With DFT-PBEsol, we obtain for LuCuSn2 (P4/nmm, #129) a G_H of 40.07 GPa, a Hill Young's modulus E_H of 102.8 GPa, an elastic constant C11 of 135.7 GPa, an elastic constant C12 of 61.08 GPa, an elastic constant C13 of 50.45 GPa and an elastic constant C33 of 117.1 GPa.

With DFT-r2SCAN, we obtain for ScAl2BP4 (Imm2, #44) a crystal density of 2.521 g/cm3, a mean nearest-neighbour (NN) spacing of 2.198 Å, a unit cell dimension a of 3.816 Å, a b of 11.84 Å, a lattice constant c of 6.811 Å and a mean distance between the scandium site and the 5 closest atoms of 2.577 Å.

With B1WC, we obtain for Na3TaF8 (C2/c) (+2% biaxial strain in the (100) plane, other dimensions held) a calculated min. direct gap of 6.788 eV.

Calculations on C8H16N2O8S2 (P-1, #2) (uniaxial strain ∥ [001]: -0.5%) with HSE06+D3 (remark: doubtful) yield a hole effective mass (harmonic mean over directions) of 7.950 m₀.

Calculations on Fe2Ir4Cu3 (C2/m, #12) with PET-OMat-S (machine-learned potential) (remark: without LO-TO splitting) yield a highest phonon wavenumber at q = 0 (without LO–TO splitting) of 236 cm⁻¹.

With r2SCAN+D3(BJ)-ATM, we obtain for C6H6Br2N2O (P-1, #2) (at the lattice parameters of C6H6I2N2O) (remark: doubtful) an electron effective mass of 3.35 m₀.

Calculations on TaC (tantalum carbide) (P6_3/mmc, #194) (input structure: wurtzite (B4)) with DFT-r2SCAN yield a crystal density of 12.24 g/cm3, a mean nearest-neighbour (NN) spacing of 2.140 Å, a unit cell dimension a of 3.706 Å, a lattice constant c of 4.401 Å and a shortest distance between tantalum and a neighbouring atom of 2.140 Å. When TaC (cubic, Fm-3m) is measured, the density is 14.5 g/cm³ (293 K).

Calculations on Lu2PBi (P4/nmm, #129) with DFT-r2SCAN yield a formation energy per atom of -0.98 eV/atom.

With MACE-MPA-0+D3(BJ) (machine-learned potential), we obtain for MgGeO3 (magnesium metagermanate) (P4mm, #99) a lowest Γ-point phonon frequency excluding acoustic modes (imaginary reported as negative) of -73.40 cm⁻¹.

With GW (G₀W₀@PBE), we obtain for B2 IrAl (under biaxial strain of +0.75% in the (111) plane) (remark: doubtful) a DOS within ~0.2 eV of E_F of 0.243 states/eV per atom and an average band velocity magnitude at E_F of 4.162 10⁵ m/s.

Calculations on Sr2SnTe5 (Cm, #8) with DFT-HSE06 (remark: doubtful: it includes the strain energy of another functional's geometry) yield a formation energy per atom of -0.89 eV/atom.

Calculations on MnCo2Ga3 (P4/mmm, #123) with PBEsol+SOC yield a DOS within ~0.2 eV of E_F of 0.449 states/eV per atom, a largest atomic spin magnetic moment of 2.618 Bohr magnetons and a max. abs. orbital moment on a single atom of 0.025 Bohr magnetons.